Computed values

Formula & Symmetry & Functional & Remark & Bulk-to-shear modulus ratio & Longitudinal acoustic velocity [km/s] & Transverse speed of sound [km/s] & Average speed of sound [km/s] & T_Debye [K] & Amorphous limit of the lattice thermal conductivity [W m-1 K-1] \\
\hline
Nb3SiN & Cmcm & DFT-r2SCAN & metallic, and in good metals electrons carry most of the heat & 1.93 & 7.32 & 4.05 & 4.51 & 556 & 1.5 \\
Y2TaIr4Ge3 & P-4m2, tetragonal & DFT-r2SCAN & metallic, and in good metals electrons carry most of the heat & 3.49 & 4.49 & 2.04 & 2.30 & 261 & 0.69 \\
MoCrB & Pnma, orthorhombic & DFT-r2SCAN & metallic, and in good metals electrons carry most of the heat & 1.71 & 8.20 & 4.71 & 5.23 & 707 & 2.0 \\
MgHgSn2P4 & I-4, tetragonal & r2SCAN+rVV10 & - & 2.21 & 4.68 & 2.48 & 2.78 & 283 & 0.63 \\
La6C2O2N & C2/m, monoclinic & DFT-r2SCAN & metallic, and in good metals electrons carry most of the heat & 1.78 & 4.75 & 2.69 & 2.99 & 324 & 0.75 \\
YNiAl11 & C2/m, monoclinic & DFT-r2SCAN & metallic, and in good metals electrons carry most of the heat & 2.58 & 6.43 & 3.25 & 3.64 & 426 & 1.1 \\
Sc4GaSnC2 & P-6m2, hexagonal & DFT-r2SCAN & metallic, and in good metals electrons carry most of the heat & 1.42 & 6.43 & 3.87 & 4.28 & 489 & 1.2 \\
YNi2Si & Pnma, orthorhombic & DFT-r2SCAN & metallic, and in good metals electrons carry most of the heat & 2.34 & 5.79 & 3.02 & 3.38 & 408 & 1.1 \\
ZrTiO4 & P2/c & DFT-r2SCAN & - & 2.32 & 7.75 & 4.05 & 4.53 & 615 & 1.8 \\
HfCo6Si6 & P6/mmm, hexagonal & DFT-r2SCAN & metallic, and in good metals electrons carry most of the heat & 1.55 & 7.34 & 4.32 & 4.79 & 628 & 1.7 \\
MgCdS2 & Cm, monoclinic & DFT-r2SCAN & - & 3.16 & 4.95 & 2.34 & 2.63 & 271 & 0.64 \\
WNi2Ir & I-4m2, tetragonal & DFT-r2SCAN & metallic, and in good metals electrons carry most of the heat & 2.50 & 5.40 & 2.76 & 3.09 & 394 & 1.1 \\